First-principles data

Calculations on LiMgTa2HO4 (P-6c2) with r²SCAN yield an average volume per atom of 10.7 Å³ per atom. Calculations on AlTa8IO25 (I-4) with a calculation of effective masses (r2SCAN on HSE06's structure, without spin-orbit coupling) (remark: or more) yield a maximum directional electron effective mass of 50 m₀. Calculations on Bi2Te3 (P-3m1) with HSE yield a theoretical Eg (direct) of 1.03 eV. Experiment gives Bi2Te3 (R-3m) a smallest direct gap of 0.18 eV. With r²SCAN, we obtain for a (111)-oriented surface of Ca6CuSn2N (Fm-3m) (remark: may be polar) a surface energy γ of 0.70 J m-2. Calculations on MnV5O12 (P1) with r2SCAN+U yield a decomposition energy (negative if stable) of 33 meV atom⁻¹. With r²SCAN, we obtain for CsCo4As4 (Cmmm) a rigidity modulus of 22 GPa and an elastic modulus (E) of 54 GPa. Calculations on BaCaLa2O2F6 (Pmma) with r²SCAN yield a rigidity modulus of 40 GPa and an elastic modulus (E) of 105 GPa. With r²SCAN, we obtain for Tc3N (P-3m1) (spin-orbit: if heavy) a logarithmic average phonon frequency ω_log of 24.1 meV, a defect-free London length λL calculated with r2SCAN, including the spin-orbit correction if any of 53 nm, a ξ0 (clean limit, r2SCAN + any SOC correction) of 52 nm, a r2SCAN Fermi-surface spread of the superconducting gap Δk, including any spin-orbit correction of 45 % and a product λ⟨ω²⟩ of EPC constant and mean square phonon frequency in r2SCAN, with any SOC correction of 642 meV². Calculations on Cu2CdGeSe2S2 (C2) with r²SCAN yield an incompressibility of 70 GPa. With GGA-PBEsol, we obtain for Nb3InN (Pm-3m) a ρ_calc of 8.69 g/cm^3, a decomposition energy (negative if stable) of 137 meV atom⁻¹ and a D(EF) of 1.32 per eV per atom. With HSE06+MBD, we obtain for rhombohedral As2Te3 (scheme: MBD, parts: layers) an interlayer binding energy at the HSE06+MBD level of 14.2 meV/Å². With r²SCAN, we obtain for LuInN2 (P3m1) a ρ_calc of 9.02 g/cm^3, a decomposition energy (negative if stable) of 129 meV atom⁻¹ and a cohesive energy of 5.03 eV atom⁻¹. With phonons alone in PBEsol, at 300 K, we obtain for ScBeSi (P-6m2) an electronic mean free path ℓ at T = 300 K of 10.2 nm. Calculations on Mg8Se2S13 (R3) with HSE yield an average volume per atom of 19.8 Å³ per atom. Calculations on the (10-13) surface of Sc4SiB4S (P-6m2) with r²SCAN yield a surface energy γ of 1.55 J m-2. With r²SCAN, we obtain for the (111) surface of Hf3Sb2O9 (C2) a surface energy γ of 0.62 J m-2. With DD-r2SCANH with spin-orbit coupling, we obtain for CsVWO6 (Cc) a theoretical energy gap of 4.47 eV. Calculations on TaFe2Ru9Ga2Al4 (C2/m) with r²SCAN yield a formation enthalpy of -0.51 eV atom⁻¹. Calculations on Cu2Be3Te4 (P-4m2) with r2SCAN+rVV10 yield a formation enthalpy of -0.22 eV atom⁻¹. Calculations on a (0001)-oriented surface of LiLuAl4C4 (P-3m1) with r²SCAN (remark: may be polar) yield a surface energy γ of 1.05 J m-2. Calculations on RaThHg2Tl2 (P-6m2) with GGA-PBEsol yield an incompressibility of 44 GPa. Calculations on Hg2AsF6 (I4/mmm) with r2SCAN+rVV10 yield a transport spin polarization (negative if minority spins dominate) of 0.00 %, a root-mean-square Fermi speed ⟨v_F²⟩^(1/2) of 3.61 10⁵ m/s, a lowest Drude plasma frequency in any crystal direction of 0.10 eV, a ρ0λ of 40.2 10⁻¹⁶ Ω m², a ρ × λ (best axis) of 26.8 10⁻¹⁶ Ω m² and a plasma frequency along the a axis of 2.69 eV. Calculations on Lu2TlC (R-3m) with r²SCAN yield a rigidity modulus of 39 GPa and an elastic modulus (E) of 102 GPa. With the Bethe-Salpeter equation for an X-ray absorption spectrum (on r2SCAN's bands), we obtain for (OF3)(PF6) (P63) a BSE absorption cross-section at the first O K-edge peak of 18.46 Mb.